First-principles data

Within r²SCAN on HSE06 geometries, the Sc–Nb complex (ScHf–NbHf) in baddeleyite-type hafnium oxide (charge -1, spin 1/2, about C1 symmetry, nucleus: Hf with 7 O at 2.02 to 2.26 Å, 3.39 Å from the atom with the most spin) is found to have a Voronoi spin population of the atom of 0.009 electrons.